First-principles data

Compound; Space group; Theory; Result
TaNb2MoIr2Pt6; Pmm2, orthorhombic; r2SCAN; total magnetic moment per atom 0.00 μB/atom
(110) PtTlBi surface; F-43m, cubic; r²SCAN+rVV10; surface formation energy 0.67 J m-2